{"compound": "2-cation-layer unsupported (112) slab of anatase TiO2 (space group I41/amd)", "system": "bare", "method": "r2SCAN+rVV10", "remark": "this method missed its lab check; the film left that phase as it relaxed, and what it became depends on the search", "change from the bulk in the spacing between cation layers 1 and 2 (counted from the surface, mean of both faces) [%]": -19.1}
{"compound": "Si–N bond cleavage by aqueous NH2O⁻ in the silicon nitride cluster model Si(OH)3-N(SiH3)2", "system": "3 further explicit waters, etchant at 1 mol/L, associative path", "method": "ωB97M-V/SMD//B3LYP-D4", "remark": "this method missed its lab check", "electronic energy of the reactant complex relative to the separated reactants [kJ/mol]": -97.1, "electronic energy of the first transition state relative to the separated reactants (Si-O forms) [kJ/mol]": -64.7, "electronic energy of the intermediate relative to the separated reactants (adduct) [kJ/mol]": -86.5, "electronic energy of the second transition state relative to the separated reactants (Si-N breaks) [kJ/mol]": -34.6, "electronic energy of the product complex relative to the separated reactants [kJ/mol]": -104.4}
{"compound": "wurtzite AlN:La with 25% cation substitution and La columns running along the c axis", "system": "stress-free, Al36La12N48 cell, single domain", "method": "DFT (r2SCAN)", "remark": "the same calculation in r2SCAN+rVV10 missed its lab check", "piezoelectric constant d33 [pm/V]": 3.2, "piezoelectric constant d31 [pm/V]": -1.7, "piezoelectric constant d15 [pm/V]": -6.8, "piezoelectric constant d33,f of a clamped film (along c) [pm/V]": 2.37}
{"compound": "tetragonal (P42/nmc) HfO2 with Y on 12.5% of the cation sites and compensating vacancies on 3.12% of the O sites, with the dopants clustered on neighbouring sites", "system": "stress-free, Hf28Y4O62 cell", "method": "DFT (LDA)", "remark": "not checked against measurements", "shortest edge of the pseudocubic cell [Å]": 5.035, "middle edge of the pseudocubic cell [Å]": 5.042, "longest edge of the pseudocubic cell [Å]": 5.092}
{"compound": "Hf0.5Zr0.5O2 in the tetragonal P42/nmc phase with 6.25% germanium substitution on the cation sublattice", "system": "clamped to the polar phase's (001) plane at -1% biaxial strain, in its own lowest orientation, one quasi-random Hf15Zr15Ge2O64 cell", "method": "r2SCAN+rVV10", "volume per cation site [Å³]": 32.96, "mean in-plane stress (positive if tensile) [GPa]": -3.8}
{"compound": "N on O's site in amorphous InGaZnO4", "system": "at an O site originally bonded to Zn at 1.97 Å, In at 2.06 Å, In at 2.20 Å, In at 2.21 Å", "method": "hybrid DFT (HSE06)", "remark": "a learned potential made the glass; not checked against measurements, and a related check on crystals missed; a single hole may be bound too weakly; one site in one model", "effective correlation energy U [eV]": 0.56}
{"compound": "diamond-cubic Ge", "space_group": "Fd-3m", "system": "Nb on Ge's site", "method": "hybrid DFT (HSE06)", "remark": "an unsure finite-size correction; a charge may not be stable; unreliable, as a larger cell changes the relaxation energy greatly; this method missed its lab check on levels", "mean phonon energy (hole capture at charge -1) [meV]": 19}
{"compound": "gas-phase dissociative electron attachment e⁻ + Pt(allyl)2 → Pt(allyl) + allyl⁻", "method": "r2SCAN-D4//ωB97X-D3(BJ)", "remark": "not checked against measurements", "thermochemical threshold energy at 0 K [eV]": 3.53}
{"compound": "clean Si(001)-2×1, strained by +3.0% in its plane", "system": "reaction Ge (adatom) + Si (top layer) → Ge (top layer) + Si (adatom) (an adatom's exchange into the top layer), 2.51 nm² cell", "method": "RPBE//r2SCAN+rVV10", "remark": "not checked against measurements; a bare dimer is flat rather than buckled in some state; its electronic state is in doubt; on this stretched face a flat dimer may be lower", "reverse barrier [eV]": 0.58}
{"compound": "asymmetric 46.4° grain boundary (12 -11 5)/(16 -3 -5) (Σ29) in L12 Al3Sc", "method": "LAK + Landauer transport", "remark": "the same calculation in r2SCAN missed its lab check on pure metals' clean boundaries", "specific resistance [fΩ m²]": 1.86, "mean electron reflection probability (incident from the (12 -11 5) grain) [%]": 51.0, "mean electron reflection probability (incident from the (16 -3 -5) grain) [%]": 52.1, "Landauer conductance per area [×10¹⁵ S/m²]": 0.2773}
{"compound": "dissociative electron ionisation of isolated Si(O)H(OH) (products: Si(O)H, OH⁺, 2 e⁻)", "method": "r2SCAN-D4//ωB97X-D3(BJ)", "remark": "not checked against measurements", "thermochemical threshold energy at 0 K [eV]": 18.20}
{"compound": "α-quartz SiO2", "space_group": "P3221", "system": "C on Si's site next to Ge on Si's site, charge -1, spin 1/2, about C1 symmetry, nucleus: O with 1 C at 1.32 Å and 1 Ge at 2.00 Å, 2.0 Å from the atom with the most spin", "method": "PBEsol on HSE06 geometries", "remark": "this charge is never the stable one", "isotropic ¹⁷O hyperfine coupling a [MHz]": -124, "axial ¹⁷O hyperfine coupling b (A∥ = a + 2b) [MHz]": -31.7, "quadrupole coupling eQVzz/h of ¹⁷O [MHz]": -8.48, "net spin on the atom (in its Voronoi cell) [electrons]": 0.190}
{"compound": "gas-phase DEA reaction PtOF2 + e⁻ → PtF2⁻ + O", "method": "ωB97M-V//ωB97X-D3(BJ)", "remark": "not checked against measurements", "thermochemical threshold energy at 0 K [eV]": -0.91}
{"compound": "gaseous FeI2", "system": "name: iron diiodide", "method": "binary-encounter-Bethe (BEB) theory on Hartree-Fock orbitals with an ωB97M-V threshold", "remark": "not checked against measurements; its ionization threshold is unsure; Hartree-Fock's electronic state may differ from DFT's", "total electron-impact ionization cross section at 70 eV [Å²]": 13.2, "total electron-impact ionization cross section at 100 eV [Å²]": 12.2, "total electron-impact ionization cross section at 200 eV [Å²]": 9.14, "total electron-impact ionization cross section at 500 eV [Å²]": 5.24, "total electron-impact ionization cross section at 1000 eV [Å²]": 3.17}
{"compound": "wurtzite GaN", "space_group": "P63mc", "system": "interstitial Pt, net spin 0 μB at charge +2 and 1 μB at charge +1", "method": "HISS", "remark": "such values missed their lab check", "vertical emission energy if radiative (electron capture at charge +2) [eV]": 2.26, "vertical photoionization energy (hole release from charge +2) [eV]": 1.80}
{"compound": "the gas-phase protolysis NbI5 + HCl → NbClI4 + HI", "method": "transition-state theory with Eckart tunneling on CCSD(T)//ωB97X-D3(BJ)", "remark": "the same calculation in ωB97M-V missed its lab check on rates; its basis overbinds saddles with such heavy atoms, so the barrier is probably too low", "log10 of the rate constant in cm³ molecule⁻¹ s⁻¹ (100 °C, high-pressure limit)": -16.9, "log10 of the rate constant in cm³ molecule⁻¹ s⁻¹ (200 °C, high-pressure limit)": -16.2, "log10 of the rate constant in cm³ molecule⁻¹ s⁻¹ (300 °C, high-pressure limit)": -15.6, "log10 of the rate constant in cm³ molecule⁻¹ s⁻¹ (400 °C, high-pressure limit)": -15.2}
{"compound": "amorphous indium gallium zinc oxide with an atomic ratio of In:Ga:Zn = 1:1:2", "system": "Ga atom (neighbours O at 1.85, 1.87 and 1.88 Å; H at 1.61 Å; nearest metal Zn at 2.85 Å; 1.61 Å from the defect) at an O vacancy holding one H (charge -1; as H on metal; the missing O was bonded to 1 Ga and 2 Zn; nearest metals Zn at 1.6 Å, Zn at 1.9 Å, Ga at 2.0 Å, Zn at 2.9 Å and Ga at 3.3 Å)", "method": "LAK ΔSCF on r2SCAN geometries", "remark": "not checked against measurements; a learned potential made the glass; it may ionize in a larger cell; metals trap two of the electrons, and in HSE06 such forms are almost never as stable as charge +1; without the cell's charged background, about 0.2 eV higher per unit of positive charge", "core-level Ga 2p binding-energy shift (relative to its element's mean in the defect-free film) [eV]": -0.16}
{"compound": "Be + S dissociation channel of the isolated BeS molecule", "method": "PBE0-D3(BJ)//ωB97X-D3(BJ)", "remark": "not checked against measurements", "bond dissociation energy at 0 K [eV]": 3.39}
{"compound": "bare C54-phase TiSi2(001)", "system": "Al atom (bonded to 3 C, and to Si and 2 Ti of the surface) of intact adsorbed AlMe3, coverage 0.64 per nm²", "method": "PBEsol ΔSCF on r2SCAN+rVV10 geometries", "remark": "its lab check passed, but had no case like this; the thin slab distorts; the surface is metastable, as it has a lower form; its calibration, in a metal, may not carry over; a bond of the surface opens", "core-level Al 2p3/2 binding energy (from the Fermi level, calibrated to one measured line) [eV]": 73.43}
{"compound": "As in place of one N atom 4.8 Å below the N-terminated ε-TaN(10-11) surface", "method": "BEEF-vdW on rescaled rev-vdW-DF2 geometries", "remark": "the same calculation in rev-vdW-DF2 missed its lab check on pure metals", "substitution energy (As taken from gaseous AsH3 minus 3/2 H2, N returned to gaseous NH3 minus 3/2 H2) [eV]": 4.47}
{"compound": "the reactant complex of the gas-phase ligand exchange Al(CH3)2Cl + Al(CH3)2Cl → Al(CH3)Cl2 + Al(CH3)3", "system": "singlet", "method": "PW6B95-D3(BJ)//ωB97X-D3(BJ)", "remark": "not checked against measurements", "enthalpy at 298 K relative to the separated reactants [kJ/mol]": -131.5}
{"compound": "c-Si", "system": "interstitial B atom (B_{i}), charge 0, spin 1/2, about Cs symmetry, nucleus: Si with 4 Si at 2.35 to 2.36 Å, 5.61 Å from the atom with the most spin, mean of 2 alike", "method": "DD-PBE0 on HSE06 geometries", "remark": "this charge is never the stable one; the isotropic part lacks core polarization", "isotropic ²⁹Si hyperfine coupling a [MHz]": -23.3, "axial ²⁹Si hyperfine coupling b (A∥ = a + 2b) [MHz]": -2.20}
{"compound": "W(110) with 5.3 Cl per nm² on its terrace", "system": "etch step *WO2Cl + *Cl → WO2Cl2(g) (the W is an adatom, and takes Cl from the terrace), 1.13 nm² cell", "method": "r2SCAN+rVV10", "zero-point correction to the activation barrier [eV]": -0.01, "zero-point correction to the reaction energy (to the separated products) [eV]": -0.02}
{"compound": "polar orthorhombic (Pca21) HfO2 with Sb on 18.8% of the cation sites and compensating vacancies on 4.69% of the O sites", "system": "stress-free, one quasi-random Hf26Sb6O61 cell", "method": "hybrid DFT (HSE06)", "remark": "not checked against measurements", "mean optical permittivity": 4.65}